* GaHf₆N₃ [P2₁/m, no. 11]: DFT (r2SCAN) K0 172 GPa
* Zn₂₄Be₇SnTe₃₂ (110) [P4̄3m, no. 215]: DFT (r2SCAN) E_surf 0.27 J m⁻²